At the SevenNet-0 (machine-learned potential) level, Al4 N2 P1 Sb1 (No. 6) shows a volume of 16 Å³/atom.

At the GW (G0W0@r2SCAN) level, MnNb2O6 (C2/m) shows a calculated band gap of 3.3 eV.

According to DFT (r2SCAN), Au2 Ti5 W1 (No. 115) has a density of states within about 0.2 eV of the Fermi level of 0.734 states/eV per atom.

According to PET-OMAD-S (machine-learned potential), Pt1 Ti2 W1 (No. 123) has a volume of 15 Å³/atom.

At the DFT-PBEsol level, Al3 Ga1 In1 Sb5 (No. 44) shows an energy of formation of -0.1 eV/atom.

At the OFR2 level, Ag1 In2 Sn1 Sr1 (No. 107) shows a density of states within about 0.2 eV of the Fermi level of 0.225 states/eV per atom.

At the PET-MAD-S 1.6 (machine-learned potential) level, Cu1 Hf1 Zr1 (No. 107) shows an energy of formation of -0.1 eV/atom.

At the rev-vdW-DF2 level, S3 Se1 W1 Zr1 (No. 156) shows a volume of 20 Å³/atom.

At the DFT-PBEsol level, MAX-phase Ti2AlN (under uniaxial strain of +2% in the [1-100] direction, other dimensions fixed) shows a calculated band gap of 0.0 eV. As measured, unstrained Ti2AlN (MAX phase, P63/mmc) has a band gap of 0 eV (a metal, no gap).

According to MACE-MPA-0+D3(BJ) (machine-learned potential), MgZn5Te6 (P3m1) has an energy of formation of -0.4 eV/atom.

At the PET-OMat-S (machine-learned potential) level, Ag4 Bi2 Ca1 (No. 166) shows an energy of formation of -0.2 eV/atom.

According to PET-MAD-S 1.6 (machine-learned potential), Ag1 Cs2 F6 Ga1 (No. 164) has a lowest optical phonon at the zone centre (negative if imaginary) of 48.37 cm⁻¹.

At the vdW-DF-cx level, Al1 Au3 (No. 221) shows a volume of 17 Å³/atom.

At the DFT-PBEsol level, C3 Ge2 Si5 (No. 119) (-1.6% equibiaxial strain in (001)) shows a lattice constant a of 3.278 Å, a lattice constant c of 25.20 Å, a density of 3.946 g/cm³, a mean distance to the nearest neighbour of 2.032 Å, a shortest distance from C to its first shell of neighbours of 1.920 Å and a longest distance from C to its first shell of neighbours of 1.940 Å.

According to DFT (r2SCAN), Ba1 Hf2 O6 Sr1 (No. 146) (under an applied pressure of 10 GPa) has a static permittivity of 11.

According to PBEsol+SOC, S2 V1 (No. 166) (+0.8% equibiaxial strain in (0001)) has a density of states within about 0.2 eV of the Fermi level of 0.668 states/eV per atom, a largest spin moment on one atom of 0.332 μB and a largest orbital moment on one atom, in size of 0.004 μB.